PBE0-D3(BJ)//ωB97X-D3(BJ) predicts that gaseous Mo(CNMe) (name: (methyl isocyanide)molybdenum) (remark: a ground state's spin is unsure) has a VIE of 6.49 eV.
r²SCAN predicts that an In atom (bonded to 5 O; 2.87 Å from the defect) at interstitial H (charge -1; as a hydroxyl; nearest metals Zn at 2.4 Å, In at 2.7 Å, Zn at 2.8 Å, In at 2.9 Å and In at 2.9 Å) in amorphous InGaZnO4 of low density (5.24 g/cm³) (remark: not checked against measurements; a learned potential made the glass; it may ionize in a larger cell; metals trap two of the electrons, and in HSE06 such forms are almost never as stable as charge +1; without the cell's charged background, about 0.2 eV higher per unit of positive charge; with the core hole its sign may differ) has an In 1s binding energy shift in the initial-state approximation, relative to the In mean in the pristine film of -0.19 eV and a ΔE<sub>B</sub>(In 1s, initial state) with respect to the same site in the defect-free cell of -0.08 eV.